Simulation summary

## Na3B4N5 (space group P-6)
r²SCAN results
formation energy: -0.91 eV/atom

## Be2KRbO3 (space group Pnma)
r2SCAN+rVV10 results
computed least direct gap: 2.68 eV

## Ta2Hf2Ba3O12 (space group P-4m2), temperature: 1200
PET-MAD corrected by r2SCAN, by classical dynamics at 300 K results
linear thermal expansion at 300 K in dynamics under a potential corrected by DFT: 7.0 10⁻⁶/K

## Ta2TlSe4 (space group P3m1)
vdW-DF-cx results
net magnetic moment: 0.00 μB/atom

## HgMg2F6 (space group C2/m)
DD-RSH-CAM with spin-orbit coupling results
computed band gap: 8.42 eV

## Be3ScAs3 (space group P63/mmc)
r2SCAN+rVV10 results
volume: 16.5 Å³/atom

## IrMnBa2O6 (space group Fm-3m)
r2SCAN+U results
shear modulus: 66 GPa
Young's modulus: 170 GPa

## Cs2TeO3 (space group P-3m1)
GGA-PBE results
volume: 28.4 Å³/atom

## Nb2RuCsS3 (space group Pm)
r2SCAN+rVV10 results
bulk modulus: 36 GPa

## Cu2Na2TeO6 (space group C2/m)
r²SCAN results
largest atomic moment: 0.65 μB
magnetisation: 0.00 T
lead of parallel spins over the best other order: -15 meV per magnetic atom

## MgRb2SiO4 (space group Pc)
GGA-PBE results
density: 3.59 g/cm³
energy above competing phases: -17 meV/atom
cohesive energy: 4.91 eV/atom

## CuGaSi2As4 (space group I-42m)
r²SCAN results
formation energy: -0.18 eV/atom